Simulation summary

Within r2SCAN with spin–orbit coupling, NHS₂O₄F₂ in P2₁ is found to have a bandgap (r2SCAN, SOC included) of 6.92 eV.

Cs₂TlCaCl₅ in P4/mmm was studied in r2SCAN with spin–orbit coupling, where its bandgap (r2SCAN, SOC included) equals 3.66 eV.

BaB₄S₇ in Pmn2₁ was studied in r2SCAN with spin–orbit coupling, where its bandgap (r2SCAN, SOC included) equals 3.14 eV.

Within r2SCAN with spin–orbit coupling, CaCu2O4 in I41/amd is found to have a bandgap (r2SCAN, SOC included) of 0.90 eV.

Within r2SCAN with spin–orbit coupling, CsNaO in P4/nmm is found to have a bandgap (r2SCAN, SOC included) of 2.87 eV.

Within r2SCAN with spin–orbit coupling, Li₇VAs₄ in C2/c is found to have a bandgap (r2SCAN, SOC included) of 1.14 eV.

Na₅PS₄F₂ in Amm2 was studied in r2SCAN with spin–orbit coupling, where its bandgap (r2SCAN, SOC included) equals 2.92 eV.

Within r2SCAN with spin–orbit coupling, KAgCl₄ in C2/c is found to have a bandgap (r2SCAN, SOC included) of 1.29 eV.

SbAsTe₃ in Pnma was studied in r2SCAN with spin–orbit coupling, where its bandgap (r2SCAN, SOC included) equals 0.48 eV.

hexalithium uranate in R-3m was studied in r2SCAN with spin–orbit coupling, where its bandgap (r2SCAN, SOC included) equals 2.03 eV.

Within r2SCAN with spin–orbit coupling, RbGaCl₃ in P2₁/c is found to have a bandgap (r2SCAN, SOC included) of 4.59 eV.

Sn₂As₂Te₅ in P-3m1 was studied in r2SCAN with spin–orbit coupling, where its bandgap (r2SCAN, SOC included) equals 0.00 eV.

Within r2SCAN with spin–orbit coupling, calcium arsenate in C2/m is found to have a bandgap (r2SCAN, SOC included) of 4.27 eV.

C₁₈H₁₆CdN₁₄O₂ in P-1 was studied in r2SCAN with spin–orbit coupling, where its bandgap (r2SCAN, SOC included) equals 3.26 eV.

C₁₂H₂₂ClNO₄ in P2₁ was studied in r2SCAN with spin–orbit coupling, where its bandgap (r2SCAN, SOC included) equals 5.04 eV.

CaCO3 in P-1 was studied in r2SCAN with spin–orbit coupling, where its bandgap (r2SCAN, SOC included) equals 5.49 eV.

Within r2SCAN with spin–orbit coupling, Al₄(P₂S₆)₃ in C2 is found to have a bandgap (r2SCAN, SOC included) of 2.56 eV.

SrMg₂(AsO₄)₂ in P-1 was studied in r2SCAN with spin–orbit coupling, where its bandgap (r2SCAN, SOC included) equals 4.46 eV.

C₁₄H₄O₆ in P2₁/c was studied in r2SCAN with spin–orbit coupling, where its bandgap (r2SCAN, SOC included) equals 1.90 eV.

Within r2SCAN with spin–orbit coupling, PaSBr₃ in C2/m is found to have a bandgap (r2SCAN, SOC included) of 1.48 eV.

Within r2SCAN with spin–orbit coupling, Na₂CaPbO₄ in P2/m is found to have a bandgap (r2SCAN, SOC included) of 1.62 eV.

Within r2SCAN with spin–orbit coupling, K2SeBr2Cl4 in I4/mmm is found to have a bandgap (r2SCAN, SOC included) of 2.06 eV.

RbBeAsO4 in Pna21 was studied in r2SCAN with spin–orbit coupling, where its bandgap (r2SCAN, SOC included) equals 4.82 eV.

Within r2SCAN with spin–orbit coupling, Na₂GaBSe₄ in I-4 is found to have a bandgap (r2SCAN, SOC included) of 2.68 eV.

CuAuGa₂Te₄ in I-4 was studied in r2SCAN with spin–orbit coupling, where its bandgap (r2SCAN, SOC included) equals 0.20 eV.

tellurium dibromide in P1 was studied in r2SCAN with spin–orbit coupling, where its bandgap (r2SCAN, SOC included) equals 1.20 eV.

CaHfWO₆ in P-31c was studied in r2SCAN with spin–orbit coupling, where its bandgap (r2SCAN, SOC included) equals 3.80 eV.

Tl₃BiS₃ in P2₁/m was studied in r2SCAN with spin–orbit coupling, where its bandgap (r2SCAN, SOC included) equals 0.71 eV.

Within r2SCAN with spin–orbit coupling, C₁₉H₁₃ClN₂ in P-1 is found to have a bandgap (r2SCAN, SOC included) of 2.74 eV.

Within r2SCAN with spin–orbit coupling, Sr₃InN₃ in P6₃/m is found to have a bandgap (r2SCAN, SOC included) of 0.65 eV.

TiO(SeO₄) in C2/c was studied in r2SCAN with spin–orbit coupling, where its bandgap (r2SCAN, SOC included) equals 3.12 eV.

When ZrO2 (phase not stated) is measured, the band gap is 5.8 eV. Within r2SCAN with spin–orbit coupling, zirconia in Pnma is found to have a bandgap (r2SCAN, SOC included) of 4.71 eV.